{"formula": "Zn_Mo defect in a free-standing 2H-MoS2 monolayer", "xc": "rev-vdW-DF2", "remark": "such values missed their lab check", "(−/2−) double acceptor level above the valence band [eV]": 2.00, "(−/2−) double acceptor level below the conduction band [eV]": -0.28, "ε(-1/-2) vs. vacuum [eV]": -4.16}
{"formula": "amorphous SiO2 with 4.1×10¹⁴ OH/cm²", "case": "reaction O-H* + HfCpCl3 → O-Hf(C5H5)Cl2* + HCl (HfCpCl3 = trichloro(cyclopentadienyl)hafnium), A = 1.45 nm², P = 10 Pa", "xc": "transition-state theory on rev-vdW-DF2//r²SCAN+rVV10", "remark": "this method missed its lab check on sticking probabilities; a lower path may exist; one patch of a glass that a learned potential made; the slab has a lower form", "log10(net TOF / s⁻¹) at 150 °C, without competing reactions": 1.9, "log10(net TOF / s⁻¹) at 250 °C, without competing reactions": 1.0, "log10(net TOF / s⁻¹) at 350 °C, without competing reactions": 0.5, "log10(net TOF / s⁻¹) at 450 °C, without competing reactions": 0.1}
{"formula": "Al2O3/GaN(0001) interface", "case": "model's 21 Al atoms bonded to five O in the amorphous Al2O3 in a stack", "xc": "PBEsol on HSE06 geometries", "remark": "atoms' shifts narrowly missed their lab check; one small model of the interface; the glass has partly ordered; the frozen core made Al's shifts 12% off in test molecules", "site-averaged Al 2p XPS binding energy shift from the mean peak position inside the amorphous Al2O3 (initial-state approximation) [eV]": 0.07, "minimum initial-state Al 2p core-level shift relative to the mean line inside the amorphous Al2O3 [eV]": -0.47, "max. initial-state Al 2p BE shift (vs. mean BE inside the a-Al2O3) [eV]": 0.72}
{"formula": "amorphous ternary oxide containing indium and zinc in a mole ratio of 2 to 1", "case": "In atom (neighbours O at 2.08, 2.15, 2.18, 2.20, 2.26 and 2.31 Å; nearest metal Zn at 3.03 Å; 4.94 Å from the defect) at an O vacancy (charge +1; the missing O was bonded to 4 In; nearest metals In at 2.0 Å, In at 2.3 Å, In at 2.4 Å, In at 2.8 Å and Zn at 3.7 Å)", "xc": "LAK on r²SCAN geometries", "remark": "a learned potential made the glass; the structure isn't a minimum in HSE06; it may ionize in a larger cell; this form is never the stable one in HSE06", "local s spin magnetization inside the PAW sphere [electrons]": 0.002, "n_p↑ − n_p↓ within the atomic PAW sphere [electrons]": 0.000, "d-projected spin population within the atomic PAW sphere [electrons]": 0.000}
{"formula": "Ga–As oxidation by HO2⁻(aq) in GaAs modeled as the Ga(OH)2(H2O)-AsH2 cluster", "case": "reactants plus 3 explicit H2O, etchant conc. 1 M, multistep oxidative route", "xc": "PBE0-D3(BJ)/SMD//B3LYP-D4", "remark": "this method missed its lab check; the change with temperature is unreliable; leaves out a competing branch in which the oxidant splits; B3LYP-D4 and ωB97M-V disagree, so the saddle may be misplaced; the metal has fewer neighbors than in many solids, so may react far more easily than its film; the metal may hold too few waters; ωB97M-V's barriers on metals are below measured ones", "common logarithm of the transition-state theory (TST) rate per bond per second in 1 molar etchant at 80 °C": 1.1}
{"formula": "regular zinc-oxygen bond near the interface of amorphous Al2O3 on amorphous In3GaZn2O8", "case": "0.6 Å into the amorphous In3GaZn2O8 from interface 2, total charge 0, reaction: Zn-O + H2 → Zn-H + H-O", "xc": "HISS", "remark": "one path at one site in one model; may include a change elsewhere in the stack; not checked against measurements", "E_a,rev [eV]": 1.17}
{"formula": "isolated neutral P–Cu diatomic system", "case": "head-on approach along the lowest potential curve found, at the stated c.m. energy", "xc": "scalar-relativistic Hartree-Fock", "remark": "not checked against measurements", "minimum internuclear distance at a collision energy of 1 eV [angstrom]": 1.826, "minimum internuclear distance at a collision energy of 3 eV [angstrom]": 1.665, "minimum internuclear distance at a collision energy of 10 eV [angstrom]": 1.413, "minimum internuclear distance at a collision energy of 30 eV [angstrom]": 1.150, "minimum internuclear distance at a collision energy of 100 eV [angstrom]": 0.886, "minimum internuclear distance at a collision energy of 300 eV [angstrom]": 0.686}
{"formula": "reactant complex of the gas-phase ligand exchange Rh(CH2CHCHCH2)Cp + Al(CH3)3 → Rh(CH2CHCHCH2)(CH3) + Al(CH3)2Cp", "case": "spin singlet", "xc": "PBE0-D3(BJ)//ωB97X-D3(BJ)", "remark": "not checked against measurements", "enthalpy relative to the separated reactants at 298 K [kJ/mol]": -43.7}
{"formula": "rock salt-type AlN:Mg,Sn (12.5% Mg, 12.5% Sn, relative to all cations)", "case": "no applied stress, one SQS realization with cell contents Al36Mg6Sn6N48", "xc": "r²SCAN+rVV10", "remark": "not checked against measurements", "a lattice parameter [angstrom]": 4.151}
{"formula": "Hf2PbC MAX phase", "case": "r2SCAN-relaxed structure", "xc": "HSE06", "ρλ along the a axis at constant λ [×10⁻¹⁶ Ω m²]": 9.99, "(ρ₀λ)_c, constant mean free path [×10⁻¹⁶ Ω m²]": 38.6, "resistivity-mean free path product ρλ in the constant-λ approximation (from the orientationally averaged conductivity) [×10⁻¹⁶ Ω m²]": 13.3}
{"formula": "amorphous ternary oxide containing indium and zinc in a mole ratio of 1 to 1", "case": "O atom (bonded to 2 In and 2 Zn; 2.63 Å from the defect) at an O vacancy holding two H (charge 0; as two H on metals; the missing O was bonded to 4 In; nearest metals In at 2.1 Å, In at 2.2 Å, In at 2.2 Å, In at 2.3 Å and Zn at 3.5 Å)", "xc": "r2SCAN", "remark": "such values missed their lab check; a learned potential made the glass", "¹⁷O quadrupolar coupling constant C_Q [MHz]": -1.68, "η_Q": 0.42}
{"formula": "isolated neutral He–Sn diatomic system", "case": "lowest state found, referenced to the free atoms", "xc": "scalar-relativistic ωB97M-V", "remark": "not checked against measurements", "E_int at R = 0.8 Å [eV]": 55.94, "E_int at R = 0.9 Å [eV]": 35.78, "E_int at R = 1 Å [eV]": 22.95, "E_int at R = 1.1 Å [eV]": 14.81, "E_int at R = 1.2 Å [eV]": 9.648, "E_int at R = 1.3 Å [eV]": 6.354}
{"formula": "the first intermediate in the aqueous oxidation of the Ge-Si bond of Ge(SiH3)(OH)2-SiH3 (a cluster model of SiGe) by HOCl", "case": "3 further explicit waters, etchant at 1 mol/L, multistep oxidation; at this point: with the bond whole", "xc": "B3LYP-D4/C-PCM", "Ge-Si bond distance (bond to the leaving group) [angstrom]": 2.687}
{"formula": "Pca2₁ HfO2 with 6.25% Lu on cation sites, compensated by vacancies on 1.56% of O sites", "case": "at zero stress, single quasirandom Hf30Lu2O63 supercell without domain walls, tensor axes: 1 long axis, 3 along P (P = 0 in fluorite)", "xc": "r²SCAN+rVV10", "remark": "not checked against measurements", "33 component of the piezoelectric stress tensor e [C m⁻²]": -1.28, "31 component of the piezoelectric stress tensor e [C m⁻²]": -1.32, "32 component of the piezoelectric stress tensor e [C m⁻²]": -1.34, "15 component of the piezoelectric stress tensor e [C m⁻²]": -0.18, "24 component of the piezoelectric stress tensor e [C m⁻²]": 0.61}
{"formula": "sellaite (MgF2)", "case": "W_Mg, μ_i = μ_i(pure element) for every species", "xc": "r²SCAN with HSE06 band edges", "remark": "not checked against measurements", "defect formation energy at mid-gap [eV]": 6.30, "stable charge state q at midgap E_F [e]": 1}
{"formula": "Ag_4 on clean GaAs(110)", "case": "lowest-energy structure found, unreacted with the surface", "xc": "rev-vdW-DF2", "remark": "the same calculation in r2SCAN+rVV10 missed its lab check; the program warned about an electronic state; the flat form isn't level", "binding energy of one atom to the rest of the adsorbed cluster, relative to an isolated adatom (positive if bound) [eV]": 0.68}
{"formula": "[Hf(NH2O)(OH)(H2O)5]2+ cation in aqueous media", "case": "distorted dodecahedral, singlet, ligand bound by 1 O on N and 1 amine N; ligand, in any protonation state: hydroxylamine", "xc": "ωB97M-V/SMD//B3LYP-D4 with no outer waters", "E(HOMO) [eV]": -10.302, "E(LUMO) (may correspond to a diffuse state) [eV]": 0.402, "ΔE_solv (continuum model) [kJ/mol]": -979.0, "molecular dipole moment referenced to the center of mass [D]": 15.04}
{"formula": "gas-phase reaction [BaF2]2 → 2 BaF2", "xc": "PBE0-D3(BJ)", "remark": "not checked against measurements", "dissociation enthalpy (T = 298 K) [kJ/mol]": 216.6, "ΔS(298 K, 1 bar) for the reaction [J/(mol K)]": 171}
{"formula": "amorphous Ga-Zn oxide (Ga:Zn = 5:1)", "case": "Ga atom (neighbours O at 1.82, 1.84, 1.84 and 1.90 Å; H at 2.16 Å; nearest metal Ga at 2.93 Å; 2.16 Å from the defect) at interstitial H (charge 0; as H on metal; nearest metals Zn at 1.9 Å, Ga at 2.2 Å, Ga at 2.8 Å, Ga at 2.9 Å and Ga at 3.0 Å)", "xc": "r2SCAN", "remark": "a learned potential made the glass; this form is never the stable one in HSE06", "local s spin magnetization inside the PAW sphere [electrons]": -0.005, "n_p↑ − n_p↓ within the atomic PAW sphere [electrons]": -0.002, "d-projected spin population within the atomic PAW sphere [electrons]": 0.011}
{"formula": "AlMe2(OiPr) adsorbed on Si(100)-(2×1), with one Cl on each dimer atom", "case": "adsorbed as the whole molecule, 0.85 per square nanometre", "xc": "HSE06-D3//r²SCAN+rVV10", "remark": "not checked against measurements; counts from the monomer, though the vapour can be largely dimers; at best metastable, as a reacted form is lower in r2SCAN+rVV10", "electronic adsorption energy ΔE_ads, exothermic negative [eV]": -0.52}
{"formula": "amorphous Ta2O5 with 4.7×10¹⁴ OH/cm²", "case": "reaction O-H* + Mo(NMe2)4 → O-Mo(NMe2)3* + HNMe2 (with further changes of bonds; Mo(NMe2)4 = tetrakis(dimethylamido)molybdenum), A = 1.27 nm², P = 10 Pa", "xc": "transition-state theory on optB88-vdW//r²SCAN+rVV10", "remark": "r2SCAN+rVV10 missed its lab check on sticking probabilities; a spin crossing wasn't calculated; its electronic state is in doubt; one patch of a glass that a learned potential made; other bonds change too; the path was followed in a higher electronic state; the slab has a lower form; with estimated vibrations", "log10 of the rate constant of the reverse reaction in s⁻¹ at 250 °C": -11.6}
{"formula": "amorphous In-Ga-Zn oxide (In:Ga:Zn = 1:3:2)", "case": "O atom (bonded to 2 Ga and 1 Zn; 2.71 Å from the defect) at an O vacancy holding two H (charge 0; as two H on metals; the missing O was bonded to 1 Ga and 3 Zn; nearest metals Ga at 1.8 Å, Zn at 2.0 Å, Zn at 2.2 Å, Zn at 2.2 Å and Ga at 3.0 Å)", "xc": "LAK on r²SCAN geometries", "remark": "such values missed their lab check; a learned potential made the glass", "¹⁷O quadrupolar coupling constant C_Q [MHz]": 4.42}
{"formula": "bare Mo(110) versus AlN(0001), with NH2 on three in four of the top Al atoms and NH3 on the rest", "case": "initial uptake of MoCl5 with no inhibitor, precursor at 10 Pa", "xc": "transition-state theory on rev-vdW-DF2//r²SCAN+rVV10 (no better than guessing on published processes)", "remark": "this method missed its lab check on sticking probabilities; first steps on ideal surfaces, not a film's selectivity; this approach missed its lab check on selectivity; uptake on AlN may be too low; uptake on Mo(110) may be too high", "orders of magnitude by which uptake on Mo(110) is faster than on AlN at 250 °C": 4.6, "orders of magnitude by which uptake on Mo(110) is faster than on AlN at 400 °C": 4.7, "orders of magnitude by which uptake on Mo(110) is faster than on AlN at 550 °C": 4.7}
{"formula": "gaseous MoCp2F⁺", "case": "singlet, cation of: bis(cyclopentadienyl)fluoromolybdenum", "xc": "r²SCAN-D4//ωB97X-D3(BJ)", "S–T gap E_triplet − E_singlet (without ZPVE) [eV]": 0.01}